| Compound | System | Method | Remark | Mean nearest-neighbor distance of Mg [Å] | Displacement of Mg from the lattice site [Å] | Mean nearest-neighbor distance of the replaced atom in the undoped host [Å] |
|---|---|---|---|---|---|---|
| InAlP2 (P-4m2) with a substitutional Mg concentration of 3.4×10²⁰/cm³ (3.12% of In lattice sites) | neutral dopants periodically arranged in the ordered alloy, cell fixed to the undoped r2SCAN one, site point group -42m | r2SCAN | not checked against measurements | 2.509 | 0.00 | 2.538 |